rev-vdW-DF2 run on H-terminated Si(100)-(2×1) (one H per dimer atom), band of the bend of CH bonded to two C and Ru (the 4th highest in wavenumber of 5 such; 4 modes per cell) at the reacting site after the step Si-H* + Ru(EtCp)(dmpd) → Si-Ru(EtCp)* + Hdmpd (dmpd = 2,4-dimethylpentadienyl), 1.2 nm² cell (remark: not checked against measurements; the product may have lower forms) finished: per-cell infrared absorption intensity for light polarized normal to the surface = 3.4 km/mol
PBEsol run on SiO2(101) (α-cristobalite, 4.9 single silanols/nm²), band of the Hf-O stretch of OH bonded to Hf (one mode per cell) at the reacting site after the step O-Hf(C5H5)(NMe2)(OH)* + H2O → O-Hf(C5H5)(OH)2* + HNMe2 (earlier: HfCp(NMe2)3 binds at O-H and loses NMe2 as HNMe2, then H2O replaces the grafted group's NMe2 with OH, releasing HNMe2), 1.6 nm² cell (remark: not checked against measurements; the product may have lower forms; less sure, as it couples to atoms that were held; rough, from few k-points) finished: IIR per cell (in-plane, x + y) = 99 km/mol
rev-vdW-DF2 run on OH-covered monoclinic HfO2(-111) (2.3 terminal OH nm⁻², 2.3 bridging OH nm⁻²), band of the Hf-O stretch of OH bonded to two Hf (one mode per cell) at the reacting site before the step O-MoF5* + H2O → O-MoF4(OH)* + HF (earlier: MoF6 binds at O-H and loses F as HF), 1.3 nm² cell (remark: not checked against measurements; other bonds also changed, which the equation doesn't show; less sure, as it couples to atoms that were held) finished: per-cell infrared absorption intensity for light polarized normal to the surface = 0.5 km/mol
rev-vdW-DF2 run on amorphous InGaZnO4 slab bearing 6.9 OH per square nanometer of surface, band of the W-F stretch of F bonded to W (mixed with the bend of OH bonded to Ga and W; the higher in wavenumber of 2 such; one mode per cell) at the reacting site after the step O-H* + WF6 → O-WF5* + HF, 1.2 nm² cell (remark: not checked against measurements; one small patch, and a learned potential made the glass; the product may have lower forms) finished: per-cell infrared absorption intensity for light polarized normal to the surface = 9.8 km/mol
rev-vdW-DF2 run on clean Ir(111) surface, band of the up-and-down vibration of H bonded to three Ir (one mode per cell) at the reacting site before the step F* + H* → HF (earlier: HF dissociates at a bond to H), 1.0 nm² cell (remark: not checked against measurements) finished: per-cell infrared absorption intensity for light polarized normal to the surface = 0.3 km/mol
rev-vdW-DF2 run on hydroxyl-covered (0001) face of alpha-Al2O3 with 15.3 bridged OH groups/nm², band of the torsion of CH3 bonded to Al (one mode per cell) at the reacting site after the step O-SiMe3* + Al2Me6 → O-Al2Me5* + SiMe4 (earlier: SiMe3(NMe2) binds at O-H and loses NMe2 as HNMe2), 1.4 nm² cell (remark: not checked against measurements; the product may have lower forms; less sure, as it couples to atoms that were held) finished: per-cell infrared absorption intensity for light polarized normal to the surface = 6.6 km/mol
PBEsol run on bare Al(111), band of the Al-N stretch of N bonded to Al and two C (mixed with the symmetric N-C stretch of CH3 bonded to N; one mode per cell) at the reacting site after the step SiMe3(NMe2) → SiMe3* + NMe2*, 1.1 nm² cell (remark: not checked against measurements; the product may have lower forms) finished: per-cell infrared absorption intensity for light polarized normal to the surface = 1.3 km/mol
r2SCAN+rVV10 run on AlN(10-10) slab with a single H adsorbed on every top-layer N and a single NH2 on every top-layer Al, band of the wag of NH2 bonded to Al (mixed with the bend of NH bonded to Al and Mo; the lower in wavenumber of 2 such; one mode per cell) at the reacting site after the step N-H* + MoO2Cl2 → N-MoO2Cl* + HCl, 0.9 nm² cell (remark: not checked against measurements; the product may have lower forms; less sure, as it couples to atoms that were held) finished: per-cell infrared absorption intensity for light polarized normal to the surface = 0.2 km/mol
r2SCAN+rVV10 run on (0001) face of beta-Si3N4 carrying 6.0 NH2 sites and 6.0 NH sites per nm², band of the N-H stretch of hydrogen-bonded NH bonded to two Si (the lower in wavenumber of 2 such; one mode per cell) at the reacting site after the step N-H* + SiCl4 → N-SiCl3* + HCl, 1.5 nm² cell (remark: not checked against measurements; the product may have lower forms) finished: per-cell infrared absorption intensity for light polarized normal to the surface = 150 km/mol
rev-vdW-DF2 run on clean AlAs (110), band of the rock of CH3 bonded to C (mixed with the C-C stretch of CH3 bonded to C; the 3rd highest in wavenumber of 3 such; 3 modes per cell) at the reacting site after the step AsH2C(CH3)3(g) → AsHC(CH3)3* + H* (at two bonded surface atoms (bare Al and bare As)), 1.4 nm² cell (remark: not checked against measurements; the product may have lower forms) finished: per-cell infrared absorption intensity for light polarized normal to the surface = 0.2 km/mol
r2SCAN+rVV10 run on hydroxylated bixbyite Y2O3(111) surface with 3.1 bridging OH/nm², band of the rock of CH3 bonded to Si (mixed with the antisymmetric Si-C stretch of CH3 bonded to Si; the 2nd highest in wavenumber of 3 such; 2 modes per cell) at the reacting site after the step O-H* + SiMe3(NMe2) → O-SiMe3* + HNMe2, 1.9 nm² cell (remark: not checked against measurements; the product may have lower forms) finished: per-cell infrared absorption intensity for light polarized normal to the surface = 6.9 km/mol
PBEsol run on OH-terminated monoclinic ZrO2(-111) (4.5 bridging OH nm⁻²), band of the bend of OH bonded to Hf and Zr (mixed with the bend of OH bonded to Hf and two Zr; the highest in wavenumber of 3 such; one mode per cell) at the reacting site after the step O-HfCl3* + H2O → O-HfCl2(OH)* + HCl (earlier: HfCl4 binds at O-H and loses Cl as HCl), 1.3 nm² cell (remark: not checked against measurements; the product may have lower forms; rough, from few k-points) finished: IIR per cell (in-plane, x + y) = 60 km/mol
r2SCAN+rVV10 run on clean Mo(110) surface, band of the up-and-down vibration of H bonded to three Mo (mixed with the in-plane vibration of H bonded to three Mo; the higher in wavenumber of 2 such; one mode per cell) at the reacting site after the step SiH3* → SiH2* + H* (earlier: SiH4 dissociates at its bond to H), 1.1 nm² cell (remark: not checked against measurements; the product may have lower forms) finished: per-cell infrared absorption intensity for light polarized normal to the surface = 0.2 km/mol
r2SCAN+rVV10 run on clean Ru(0001) surface, band of the W-F stretch of F bonded to W (one mode per cell) at the reacting site after the step WF4* → WF3* + F* (earlier: WF6 dissociates at its bond to F, then the fragment gives F to the face), 1.0 nm² cell (remark: not checked against measurements; the product may have lower forms) finished: per-cell infrared absorption intensity for light polarized normal to the surface = 100 km/mol
PBEsol run on otherwise H-saturated Ge(110) surface, band of the bend of GeH bonded to three Ge (2 modes per cell) beside the reacting site before the step SiH4(g) → SiH3* + H* (at two bonded surface atoms (bare Ge and bare Ge)), 1.4 nm² cell (remark: not checked against measurements) finished: per-cell infrared absorption intensity for light polarized normal to the surface = 1.2 km/mol
r2SCAN+rVV10 run on otherwise H-saturated 4H-SiC(11-20) surface, band of the Si-H stretch of SiH3 bonded to C (the higher in wavenumber of 2 such; one mode per cell) at the reacting site after the step SiH4(g) → SiH3* + H* (at two bonded surface atoms (bare Si and bare C)), 1.1 nm² cell (remark: not checked against measurements; the product may have lower forms) finished: per-cell infrared absorption intensity for light polarized normal to the surface = 13 km/mol